hydroxylated (-111) surface of monoclinic ZrO2, with 4.5 bridging OH groups per nm², reaction [C5H7O2]* + MoO2Cl2 → Cl* + [C5H7O2]MoO2Cl* at a full inhibitor layer of acetylacetone (enol) (bound by Hacac + OH* → C5H7O2* + H2O; 3.0 per nm²), A = 1.33 nm², P = 10 Pa by transition-state theory on ωB97M-V//r2SCAN+rVV10 (remark: not checked against measurements; an unconfirmed saddle; the product can fall back, so it assumes a further step that takes 1 s; with estimated vibrations) → common logarithm of the net per-site reaction rate in s⁻¹ at 250 °C, competition from other reactions ignored -8.7, common logarithm of the net per-site reaction rate in s⁻¹ at 400 °C, competition from other reactions ignored -10.0, common logarithm of the net per-site reaction rate in s⁻¹ at 550 °C, competition from other reactions ignored -10.9
an O vacancy near the interface of SiO2 on Si0.5Ge0.5(001) strained to Si, 0.7 Å into the amorphous SiO2 from interface 2, at a site bonded to 2 Si by HISS (remark: one site in one model; shallow levels aren't counted) → stable charge state q for EF anywhere in the Si0.5Ge0.5 band gap 0.00 e
rutile TiO2 with 2 Dy for Ti and 1 O vacancy in 8 formula units, lowest arrangement found, stress-free, space group Imm2, the ideal rutile cell's axes a ≤ b, single domain at 0 K and fixed strain by r2SCAN+rVV10 with PBEsol's Born charges and ε∞ (remark: this method missed its lab check; undoped rutile TiO2 comes out much too soft) → lowest principal static dielectric constant 13.9, principal static dielectric constant ε2 (ε1 ≤ ε2 ≤ ε3) 45.2, largest eigenvalue of the static dielectric tensor 46.6
cubic HgCsBr3 (Pm-3m), after r2SCAN structural relaxation by r2SCAN + spin-orbit coupling + Boltzmann transport with a constant mean free path (remark: the same calculation in r2SCAN missed its lab check; without dispersion, so weakly bound layers or chains may lie too far apart; the mean Hall coefficient's sign depends on the scattering that is assumed) → ordinary RH at 295 K (low-field limit, negative if electron-like) 66.9 ×10⁻¹⁰ m³/C